Within r²SCAN+rVV10, CsKHfSe3 (cesium potassium hafnium selenide) [C2/c, monoclinic] is found to have a Cs 5p orbital occupancy per atom of 6.0, a centroid of the occupied Cs 5p PDOS (E_VBM = 0) of -8.10 eV, a K 3p orbital occupancy per atom of 6.0, a centroid of the occupied K 3p PDOS (E_VBM = 0) of -13.46 eV, a Hf 5d orbital occupancy per atom of 2.7 and a Se 4p orbital occupancy per atom of 4.9. Within r²SCAN, the Ba-Sr-Pd-Al compound BaSrPd2Al4 [Amm2, orthorhombic] is found to have a Ba 5p orbital occupancy per atom of 6.0, an occupied Ba 5p band centre relative to E_F of -13.78 eV, a Pd 4d orbital occupancy per atom of 9.4, an occupied Pd 4d band centre relative to E_F of -3.80 eV, an Al 3p orbital occupancy per atom of 2.5 and an occupied Al 3p band centre relative to E_F of -2.56 eV. Within r²SCAN+U, CoTiV4O12 (cobalt titanium vanadium oxide) [C2, monoclinic] is found to have an O 2p orbital occupancy per atom of 4.8 and a centroid of the occupied O 2p PDOS (E_VBM = 0) of -3.86 eV. Y4NiMn3O12 (yttrium nickel manganese oxide) [P-1, triclinic] was studied in r²SCAN+U, where its O 2p orbital occupancy per atom equals 5.0 and its centroid of the occupied O 2p PDOS (E_VBM = 0) equals -3.88 eV. SrPt2Ge2 [I4/mmm] was studied in r²SCAN, where its Pt 5d orbital occupancy per atom equals 9.1, its occupied Pt 5d band centre relative to E_F equals -3.72 eV, its Ge 4s orbital occupancy per atom equals 1.5, its occupied Ge 4s band centre relative to E_F equals -9.00 eV, its Ge 4p orbital occupancy per atom equals 3.0 and its occupied Ge 4p band centre relative to E_F equals -3.69 eV. the Ti-Nb-Mo compound TiNb5Mo6 [Immm, orthorhombic] was studied in r²SCAN, where its Ti 3d orbital occupancy per atom equals 2.8, its occupied Ti 3d band centre relative to E_F equals -1.36 eV, its Nb 4d orbital occupancy per atom equals 4.2, its occupied Nb 4d band centre relative to E_F equals -2.07 eV, its Mo 4d orbital occupancy per atom equals 5.3 and its occupied Mo 4d band centre relative to E_F equals -1.92 eV. the Ba-Pd-Ag-In compound Ba2PdAg3In4 [P-4m2, tetragonal] was studied in r²SCAN, where its In 5s orbital occupancy per atom equals 1.4, its occupied In 5s band centre relative to E_F equals -5.36 eV, its In 5p orbital occupancy per atom equals 2.4 and its occupied In 5p band centre relative to E_F equals -2.15 eV. Within r²SCAN, TiNbGe (titanium niobium germanide) [P4/nmm, tetragonal] is found to have a Ge 4p orbital occupancy per atom of 3.0 and an occupied Ge 4p band centre relative to E_F of -3.47 eV.